Computed values

* BaMn₃S₄ (space group Pbcm): r2SCAN E_f -1.43 eV per atom
* VNiC (space group Pmma): r2SCAN E_f -0.34 eV per atom